[r²SCAN] BaGe2F6 (space group Immm): hole mass (harmonic mean over directions) = 1.971 m_e
[PET-OMAD-S (machine-learned potential)] Al2Se4Te (space group I4/m), -3% [110] uniaxial strain: energy relative to the unstrained cell = 2.908 meV/atom, uniaxial stress, positive in tension = -1.286 GPa
[DFT-LDA] AgAuS (space group P21/m), biaxial ε∥ = -1%, (100) plane: calculated smallest direct gap = 0.181 eV
[HSE] Ti3TaIn2C2 (space group P3m1): density of states within about 0.2 eV of the Fermi level = 0.230 states/eV per atom
[HSE12s+SOC] Ti2NbSi2 (space group P4/mbm), -3% uniaxial strain along [110]: volume = 15.0 Å³/atom
[r²SCAN] ordered Cd0.25Mg0.75Te (space group Pmm2): volume = 34.1 Å³/atom
[r²SCAN] B4Nb3 (space group Immm), biaxial ε∥ = -1.6%, (100) plane: lowest optical phonon at the zone centre (negative if imaginary) = 199.5 cm⁻¹
[HSE12s] BCY10 (space group C2/m): calculated band gap = 0.00 eV